amorphous InZnO_x (In/Zn = 1/3), O atom (bonded to 2 In and 2 Zn; 3.39 Å from the defect) at an O vacancy (charge 0; the missing O was bonded to 2 In and 2 Zn; nearest metals In at 1.5 Å, In at 2.0 Å, Zn at 2.5 Å, Zn at 2.9 Å and Zn at 3.0 Å); LAK on r2SCAN geometries (remark: such values missed their lab check; a learned potential made the glass; includes a lasting rearrangement of the glass); quadrupole coupling C_Q of ¹⁷O: 4.15 MHz
TiN(111) with a complete NH monolayer at the would-be N positions, surface N atom (bonded to H and 3 Ti, and to In of the adsorbate; 0.1 Å above the adsorbate-free surface's top heavy atom) beside the adsorbed product of the step N-H* + InMe3 → N-InMe2* + CH4, surface concentration Γ = 1.08 nm⁻²; RPBE ΔSCF on r2SCAN+rVV10 geometries (remark: its lab check passed, but had no case like this; an idealized termination; the product may have lower forms); core-level N 1s binding energy (from the Fermi level, calibrated to one measured line): 396.99 eV; core-level N 1s binding-energy shift (relative to the substrate's own line): -0.22 eV